First-principles data

crystal, symmetry, case, theory, lattice constant a [Å], lattice constant b [Å], lattice constant c [Å], mean distance from the doped site to its 4 nearest neighbours [Å], change in volume per atom [%]
InAl3B2As6, P1, "Si substituting for B (site 1 of 2), 1 in 4", r²SCAN, 3.939, 6.804, 10.38, 2.522, 3.373